Computed values

crystal  symmetry  system  experiment  method  remark  result
YIn3N4  #221  C at the N position (next to 4 In and 2 Y), 1 out of 16  -  DFT-LDA  doubtful  electronic DOS in a window of about ±0.4 eV centered on the Fermi energy 0.167 states/eV per atom
tetragonal diiron arsenide  #129  -  -  r²SCAN+rVV10  -  total magnetic moment per atom 1.71 Bohr magnetons per atom
RhO2  P42/mnm  (001) surface, 6.2 Å film  -  DFT (PBEsol)  doubtful: it includes the strain energy of another functional's geometry  surface energy 2.02 J/m²
rock-salt HfN  Fm-3m  (001) surface, 11.3 Å film  -  DFT (PBE)  -  avg. NN distance rNN 2.223 Å; vertical distance between the film's topmost and bottommost nuclei 9.219 Å; minimum interatomic distance 2.154 Å
ZrTiSnSe6  #8  -  -  DFT-LDA  -  electronic DOS in a window of about ±0.2 eV centered on the Fermi energy 0.265 states/eV per atom
luzonite AlGa3As4  -  -  Ga0.75Al0.25As (alloy, F-43m): band gap = 1.81 eV (film, 300 K, direct, reflectivity)  r2SCAN meta-GGA  -  theoretical band gap 1.29 eV
Ga5P2As2Sb  #44  (100) surface plane, 4.0-Å-thick slab  -  DFT (PBE)  -  E_vac − E_VBM 4.66 eV
face-centered tetragonal indium  -  (001) surface plane, 9.1-Å-thick slab  -  PW91  doubtful  electronic DOS in a window of about ±0.2 eV centered on the Fermi energy 0.567 states/eV per atom
SnSi3C4  P3m1  under +1.5% of biaxial strain in the (0001) plane (on the ordered crystal's own axes)  -  DFT (PBE)  -  a-axis length 3.265 Å; lattice constant c 10.59 Å
4H-silicon carbide  -  -  band gap = 3.1 eV (4H, 298 K)  DFT (PBE)  -  theoretical max. energy gap near EF 2.223 eV; theoretical ε(lowest unoccupied) − ε(highest occupied) 2.223 eV
beta-calcium digermanide  -  neutral Ca interstitial, supercell size: 24 atoms  -  r2SCAN meta-GGA  -  theoretical ε(lowest unoccupied) − ε(highest occupied) 0.000 eV
C54 titanium disilicide  #70  (100) surface plane, 6.0-Å-thick slab  -  DFT-LDA  -  surface energy 2.52 J/m²
Ta2TiC3  I4/mmm  neutral C vacancy (next to 5 Ta and 1 Ti), 30-atom cell, from the pure elements  -  DFT (PBEsol)  -  defect formation enthalpy ΔHf 0.52 eV
Zn3SSeTe  #156  (11-20) surface plane, 8.2-Å-thick slab  -  DFT (PBEsol)  doubtful: it includes the strain energy of another functional's geometry  surface energy 0.31 J/m²
Cd2SnO4  -  (010) film, about 10 Å thick, with Zn for the outermost Cd  -  HSE06 hybrid DFT  -  E_vac − E_VBM 7.84 eV
bismuth oxide  #167  (0001) surface plane, 6.9-Å-thick slab  -  r2SCAN meta-GGA  -  E_vac − E_VBM 4.16 eV
Ru2Pt  Immm  (010) surface, 9.6 Å film  -  DFT (PBE)  -  avg. NN distance rNN 2.633 Å; vertical distance between the film's topmost and bottommost nuclei 7.624 Å; minimum interatomic distance 2.592 Å
AgCuAs2Te2  #31  -  -  PET-OMat-S (machine-learned potential)  -  mean atomic volume 27.5 Å³/atom
dicopper antimonide  #129  -  -  revPBE  -  electronic DOS in a window of about ±0.2 eV centered on the Fermi energy 0.317 states/eV per atom
Mg3Zn5O8  #6  F at the O position (site 2 of 8), 1 out of 16  -  DFT (PBEsol)  -  ΔE_sub 0.45 eV
zirconium disulfide  -  neutral S vacancy in a sheet, supercell size: 36 atoms  -  DFT-LDA  doubtful  total spin magnetic moment of the cell 0.168 Bohr magnetons; largest on-site spin moment 0.009 Bohr magnetons
MgCdGa4O8  #216  -  -  DFT (PBE)  -  theoretical max. energy gap near EF 2.148 eV; theoretical ε(lowest unoccupied) − ε(highest occupied) 2.148 eV
Ru2CoCuAl8  #123  neutral Ru vacancy (next to 8 Al and 2 Co), supercell size: 24 atoms  -  DFT (PBE)  -  electronic DOS in a window of about ±0.4 eV centered on the Fermi energy 0.410 states/eV per atom
PbSnO2  #99  -  -  r2SCAN meta-GGA  doubtful: it includes the strain energy of another functional's geometry  formation energy per atom -1.35 eV per atom
Si2CN4  #41  (100) surface plane, 5.5-Å-thick slab  -  DFT (PBE)  -  avg. NN distance rNN 1.468 Å; vertical distance between the film's topmost and bottommost nuclei 4.211 Å; minimum interatomic distance 1.202 Å
NaMg4LaBi4  #10  Te at the Bi position (next to 2 La, 4 Mg and 1 Na), x_Te = 12.5%  -  DFT (PBEsol)  -  theoretical max. energy gap near EF 0.451 eV; theoretical ε(lowest unoccupied) − ε(highest occupied) 0.000 eV
VMnC  #119  -  -  PW91  doubtful: it includes the strain energy of another functional's geometry  formation energy per atom -0.20 eV per atom
zinc-blende CdS  F-43m  (110) surface, 18.8 Å film  bulk CdS (zincblende, F-43m): band gap = 2.53 eV (0 K, direct)  PBE0@PBE  -  theoretical direct band gap 2.859 eV
GaSbP6  #160  Pb at the Ga position, biaxially strained by +2% in the ordered crystal's own (0001) plane, 1 out of 4  -  r2SCAN meta-GGA  -  electronic DOS in a window of about ±0.4 eV centered on the Fermi energy 0.189 states/eV per atom
B2 nickel monoaluminide  -  (110) surface plane, 14.3-Å-thick slab  -  EAM (force field)  -  surface energy 1.89 J/m²
phenacite-type germanium nitride  -  (0001) surface plane, 4.7-Å-thick slab  -  HSE06@PBE  -  theoretical band gap 1.35 eV
HfZrGe2O8  #119  -  -  mBJ  -  theoretical band gap 6.12 eV